DFT results

Crystal & Space group & Theory & Result \\
\hline
HfTi5Ga2O2 & Amm2 & HSE06 & density of states within about 0.2 eV of the Fermi level 0.446 states/eV per atom \\
Zn$_2$GaAl$_3$O$_8$ & Cm, monoclinic & r²SCAN & volume 10 Å³ per atom \\